Q: What does vdW-DF-cx give for Ti3VSi2Ge2 (#6) ((010)-plane biaxial strain: -1.2%)?
A: The average DOS within approximately ±0.2 eV of the Fermi level is 0.526 states/eV per atom, the strain energy is 3.366 meV per atom and the direction-averaged in-plane stress σ_ip (positive for tension) is -3.093 GPa.

Task: estimate the PBE result for Ti4C3N (#221) ((001)-plane biaxial strain: +1.6%).
Answer: average DOS within approximately ±0.2 eV of the Fermi level 0.232 states/eV per atom, strain energy 8.824 meV per atom and direction-averaged in-plane stress σ_ip (positive for tension) 8.630 GPa